HgScAlSe2Te2 (space group C2)
functional: PBE0-1/3
theoretical band-gap energy: 2.70 eV

karrooite (MgTi2O5) (space group Cmcm), +1.8% shear strain between [010] and [100]
functional: SevenNet-0 (machine-learned potential)
energy difference ΔE with respect to the unstrained lattice: 0.572 meV/atom
shear stress component: 0.871 GPa